Calculated properties

| formula | space group | case | theory | remark | mean electron effective mass [electron masses] | expt. |
|---|---|---|---|---|---|---|
| Ga$_{4}$As$_{3}$P | Cm | -1% (001) biaxial strain | PBE+D3+SOC | - | 0.13 | GaP0.25As0.75 (alloy, F-43m): electron mass 0.15 m_e (5.7e+18 carriers per cm³, 300 K, n-type, reflectivity and Faraday rotation) |
| TaLaBa$_{2}$O$_{6}$ | C2/m | -1% (001) biaxial strain | DFT-PBEsol | - | 0.75 | - |
| YScO$_{3}$ | R3c | uniaxial strain ε = -0.75% along [0001] | DFT (r2SCAN) | - | 1.18 | - |
| CsPb2Br5 | I4/mcm | - | DFT-PBE | - | 0.45 | - |
| GaB2N2P | P3m1 | at 15 GPa | PW91 | - | 0.40 | - |
| Li2TaNbO6 | Pmm2 | - | DFT-PBEsol | doubtful | 0.47 | - |
| Zn$_{2}$CdS$_{2}$Te | Imm2 | in the MgZn$_{2}$S$_{2}$Te lattice | DFT-PBE | - | 0.11 | - |
| SrAl2HfO6 | P4/mmm | - | DFT-PBE | - | 0.59 | - |
| anatase HfO$_{2}$ | I4$_{1}$/amd | at p = 9 GPa | DFT (r2SCAN) | - | 0.57 | - |
| Al3AsSb2 | I-4m2 | - | RPBE | - | 0.17 | - |
| Cu$_{2}$Li$_{2}$NCl | Immm | +1.5% (010) biaxial strain | DFT-PBEsol | doubtful | 0.65 | - |
| Hg$_{4}$MgS$_{5}$ | I-4 | - | DFT (r2SCAN) | - | 0.08 | - |
| MoHfLi$_{2}$O$_{6}$ | C2 | - | DFT-PBE | doubtful | 4.06 | - |
| MgSn5O6 | Pm | - | DFT-PBE | - | 0.46 | - |
| Si11GeN16 | P1 | - | DFT-PBEsol | - | 0.62 | - |
| AlSc$_{2}$YN$_{4}$ | I-4m2 | - | DFT (r2SCAN) | - | 0.29 | - |
| Li5PO | F-43m | - | DFT-PBEsol | - | 0.15 | - |
| Hf2ZrSSe5 | P3m1 | - | PBE+D3(BJ) | doubtful: the gap is so narrow that the bands may be inverted | 0.49 | - |
| AgLiF$_{4}$ | P2$_{1}$/c | uniaxial strain ε = +1.5% along [100] | PBE+D3(BJ) | doubtful | 3.33 | - |
| Sn$_{3}$ZnO$_{4}$ | I4mm | - | PBE+D3(BJ) | - | 0.33 | - |
| BiScSb2Te6 | R3m | - | r²SCAN+rVV10 | - | 0.20 | - |
| MoWO$_{6}$ | Fm-3m | - | DFT-PBE | doubtful: the gap is so narrow that the bands may be inverted | 0.22 | - |
| PtSnS$_{4}$ | P-3m1 | +1.5% (0001) biaxial strain | rVV10 | - | 0.39 | - |
| SnKF$_{3}$ | Pm-3m | - | DFT (LDA) | doubtful | 0.72 | - |